Calculated properties

Within PET-OMat corrected by r²SCAN, by classical dynamics, CuErBaS3 (space group #63) (remark: an upper limit) is found to have a log tracer diffusion coefficient of Cu (or its upper limit) at 600 K in the perfect crystal of -8.19 log₁₀ of cm²/s.

Cu9Tl2Se6 (space group #89) (element: Cu, temperature: 600, vacancies: 0) was studied in PET-MAD corrected by r²SCAN, by classical dynamics, where its log tracer diffusion coefficient of Cu (or its upper limit) at 600 K in the perfect crystal equals -5.65 log₁₀ of cm²/s.

Within PET-MAD corrected by r²SCAN+rVV10, by classical dynamics, Sc2CuKTe4 (space group #10) (element: Cu, temperature: 600, vacancies: 0) is found to have a log tracer diffusion coefficient of Cu (or its upper limit) at 600 K in the perfect crystal of -5.23 log₁₀ of cm²/s and a log10 of Cu's ionic conductivity (or its upper limit) at 600 K in the perfect crystal, in dynamics under a potential corrected by DFT of -1.04 S/cm.